{"compound": "sulfur", "space_group": "No. 154", "system": "substitutional antimony atom (Sb_S), 1 in every 27 substituted", "method": "DFT (PBE)", "mean distance from the doped site to its 2 nearest neighbours [Å]": 2.466, "change in volume per atom [%]": 3.058}
{"compound": "gray selenium", "system": "substitutional phosphorus atom (P_Se), 1 in every 27 substituted", "method": "DFT (PBE)", "mean distance from the doped site to its 2 nearest neighbours [Å]": 2.349}